{"formula": "atomic H adsorbed on bare TiN(111), ending in Ti", "case": "coverage of 1.08 × 10¹⁴ cm⁻²", "xc": "vdW-DF2", "remark": "the same calculation in r2SCAN+rVV10 missed its lab check", "adsorption energy, defined as E(adsorbate/surface) − E(surface) − E(free adsorbate) [eV]": -3.70, "adsorption energy referenced to half a gas-phase H2 molecule [eV]": -1.26}
{"formula": "polar orthorhombic (Pca21) Hf0.5Zr0.5O2 with Mg on 3.12% of the cation sites and compensating vacancies on 1.56% of the O sites", "case": "(001) film at -3% biaxial strain, one quasi-random Zr16Hf15MgO63 cell, single domain, axis 1 the long one and 3 along the polarization as counted from fluorite", "xc": "GGA-PBEsol", "remark": "not checked against measurements", "piezoelectric coefficient e31 [C/m2]": -0.19, "piezoelectric coefficient e32 [C/m2]": -1.76, "piezoelectric coefficient e15 [C/m2]": 0.09, "piezoelectric coefficient e24 [C/m2]": 0.95}
{"formula": "bare W(110) slab", "case": "surface W atom (bonded to H and 10 W, and to C and Al of the adsorbate; 0.2 Å above the adsorbate-free surface's top heavy atom) beside the adsorbed product of the step AlMe3 → AlMe2* + Me*, coverage 0.88 × 10¹⁴ cm⁻²", "xc": "PBEsol ΔSCF on r2SCAN+rVV10 geometries", "remark": "its lab check passed, but had no case like this; the product may have lower forms", "W 4f7/2 binding energy (referenced to the Fermi level, calibrated to one measured line) [eV]": 31.45, "ΔBE(W 4f7/2) vs. the substrate peak [eV]": 0.06}
{"formula": "amorphous SiO2 with 4.1×10¹⁴ OH/cm²", "case": "reaction O-H* + MoOCl4 → O-MoOCl3* + HCl at a full inhibitor layer of bis(dimethylamino)dimethylsilane (bound by SiMe2(NMe2)2 + H* → SiC4H12N* + C2H7N; 2.1 per nm²), less one molecule per cell,, surface cell area 1.45 nm², p = 10 Pa", "xc": "transition-state theory on HSE06-D3(BJ)//r2SCAN+rVV10", "remark": "not checked against measurements; its electronic state is in doubt; one patch of a glass that a learned potential made; the adsorbed precursor is ionized, so this holds only at about one per cell; the reference layer relaxed to a lower form; the slab has a lower form; with estimated vibrations", "log₁₀ of the net reaction rate per surface site (s⁻¹) at 250 °C, side reactions ignored": -1.9, "log₁₀ of the net reaction rate per surface site (s⁻¹) at 400 °C, side reactions ignored": -1.5, "log₁₀ of the net reaction rate per surface site (s⁻¹) at 550 °C, side reactions ignored": -1.1}
{"formula": "EtCOOH adsorbed on bare Cu(111)", "case": "adsorbed as the whole molecule, 1.14 per square nanometre", "xc": "vdW-DF2", "remark": "the same calculation in r2SCAN+rVV10 missed its lab check", "adsorption energy, defined as E(adsorbate/surface) − E(surface) − E(free adsorbate) [eV]": -0.38}
{"formula": "aqueous cleavage of the Si-O bond of Si(SiH3)3-OH (a cluster model of silicon) by HF2⁻", "case": "3 added explicit waters, c(etchant) = 1 mol/L, along the associative path", "xc": "ωB97M-V/SMD//B3LYP-D4", "remark": "this method missed its lab check", "Δ‡G at 25 °C (greatest increase from the reactants or any preceding local minimum) [kJ mol⁻¹]": 52.9, "log10 of the pseudo-first-order Eyring rate constant per bond in s⁻¹ at 25 °C and 1 mol/L etchant": 3.5, "decimal logarithm of the second-order Eyring rate coefficient per bond in dm³ mol⁻¹ s⁻¹ at 25 °C and infinite dilution": 3.5}
{"formula": "the gas-phase dissociative ionization e⁻ + GaH2F → GaH2⁺ + F + 2 e⁻", "xc": "ωB97M-V//ωB97X-D3(BJ)", "remark": "not checked against measurements", "reaction threshold energy from thermochemistry at 0 K [eV]": 12.61}
{"formula": "a-In-Ga-O (cation ratio In:Ga = 1:1)", "case": "In atom (bonded to 6 O; 3.54 Å from the defect) at an O vacancy holding one H (charge -1; as H on metal; the missing O was bonded to 3 In and 1 Ga; nearest metals In at 2.0 Å, Ga at 2.1 Å, In at 2.2 Å, In at 2.4 Å and Ga at 3.2 Å)", "xc": "HSE06 on r2SCAN geometries", "remark": "such values missed their lab check, which had only other elements; a learned potential made the glass; it may ionize in a larger cell; metals trap two of the electrons, and in HSE06 such forms are almost never as stable as charge +1", "indium-115 quadrupolar coupling C_Q [MHz]": 183}
{"formula": "(0001) surface of β-Si3N4 covered by 6.0 NH2 and 6.0 NH per nm²", "case": "reaction N-H* + ZrCl4 → N-ZrCl3* + HCl (first ligand exchange), surface cell area 1.50 nm²", "xc": "r2SCAN+rVV10", "bond distance of the new Zr-N bond in the product state [Å]": 2.14}
{"formula": "corundum (Al2O3)", "case": "Fe_Al defect, charge 0, spin 5/2, about C3 symmetry, nucleus: Al with 6 O at 1.86 to 1.97 Å, 2.71 Å from the atom with the most spin", "xc": "PBEsol on HSE06 geometries", "quadrupole coupling constant C_Q(²⁷Al) [MHz]": 2.07, "net spin within the atom's Voronoi cell [electrons]": 0.000}
{"formula": "Pt single atom + 2 V_Se (adjacent, both top layer) in free-standing 1H-WSe2 monolayer", "xc": "rev-vdW-DF2 on r2SCAN+rVV10 geometries", "remark": "the same calculation in r2SCAN+rVV10 missed its lab check; the path crosses beside the opening", "ΔE_TS for atom permeation, referenced to the gas-phase atom [eV]": -1.68, "energy at the through-sheet saddle point with respect to an adatom on the defect-free sheet [eV]": 0.98}
{"formula": "the reaction Al(Me-amd)Cl2* → AlCl2* + Me-amd* on Al/Sc-terminated Al3Sc(111)", "case": "Me-amd: N,N'-dimethylacetamidinate", "xc": "rev-vdW-DF2", "length of the breaking Al-N bond in the transition state [Å]": 2.75, "magnitude of the imaginary vibrational wavenumber at the saddle point, slab kept rigid [cm-1]": 138, "net charge on the adsorbate at the saddle point (Bader partitioning) [e]": -1.42, "ΔE_ZPE‡ for the forward reaction [eV]": -0.01}